Calculated properties

Task: estimate the DFT-r2SCAN result for the neutral palladium vacancy (VPd) in orthorhombic GePdZr in Pnma.
Answer: net moment change per monovacancy (ΔM_vac) 0.00 Bohr magnetons

Q: What does DFT-r2SCAN give for monoclinic Na₂O₄SiZn in Pc?
A: The computed direct gap Eg^dir is 4.07 eV.

Task: estimate the G0W0 with spin-orbit coupling result for orthorhombic Al₂Te₃ in Pmmn.
Answer: computed energy band gap 1.7 eV
When Al2Te3 (hexagonal, P63mc) is measured, the band gap is 2.3 eV.

Task: estimate the r²SCANh result for Ag16ScB15Se32 in I-4.
Answer: mass per unit volume 5.93 g/cm³ and formation energy ΔEcp relative to the most competing phases 68 meV per atom

Task: estimate the r²SCANh result for AgCu7In8Te16 in I-4.
Answer: magnetic moment per atom 0.0 μB per atom

Task: estimate the DFT-r2SCAN result for Ba2MoO4 in I4/mmm.
Answer: mean atomic volume 16 Å³ per atom

Q: What does DFT-r2SCAN give for a (010) slab of orthorhombic Ag₂LiMg₂ in Cmcm?
A: The specific surface energy is 0.8 J m⁻².

Task: estimate the r²SCAN, against HSE06's band edges result for an interstitial aluminum atom (Alᵢ) in alpha-PbO2-type F₂Mg.
Answer: depth of the defect's deepest level from the nearer band edge 2.49 eV